Simulation summary

Within r2SCAN, Ga on Ti's site in amorphous Ti42Si8N50 (mean over sites) (remark: not checked against measurements; a learned potential made the glass; sites were chosen for an easy hop of the host's atom) is found to have an E_m into a neighbouring V_Ti of 0.62 eV.

Within r2SCAN, substitutional tin on an titanium site in a-TiB2 (unweighted average over sites) (remark: not checked against measurements; a learned potential made the glass; other atoms move most in some hops; some hops end in hardly any well; sites were chosen for an easy hop of the host's atom) is found to have an E_m into a neighbouring V_Ti of 1.02 eV.

Within PBEsol on r2SCAN geometries, Pt on Ti's site in amorphous Ti35Al15N50 (mean over sites) (remark: not checked against measurements; a learned potential made the glass; sites were chosen for an easy hop of the host's atom) is found to have an E_m into a neighbouring V_Ti of 1.00 eV.